{"formula": "Ti8CN3", "sg": "No. 21", "case": "(001)-plane biaxial strain: +2.4%", "xc": "LDA", "volume per atom [Å³ per atom]": 12.6}
{"formula": "ordered Hf0.75Zr0.25O2", "sg": "No. 38", "xc": "PBEsol", "volume per atom [Å³ per atom]": 10.9}